DFT results

Compound; Space group; Case; Functional; V/N [A^3/atom]
BaSrO2; P-6m2; 1 + 1 superlattice; WC; 18.2